{"compound": "a-SiO2 (4.1 OH/nm²)", "system": "N atom (in C9H24HfN3; bonded to 2 C and Hf; one of 2 alike) of the adsorbed product of the step O-H* + Hf(NEtMe)4 → O-Hf(NEtMe)3* + HNEtMe, at a coverage of 0.69/nm²", "method": "HSE06 ΔSCF on r²SCAN+rVV10 geometries", "remark": "not checked against measurements; one small patch, and a learned potential made the glass; the surface is metastable, as it has a lower form; the product may have lower forms", "N 1s CLS (reference: N bound to 2 C and 1 Hf in gas-phase TEMAHf) [eV]": 0.51}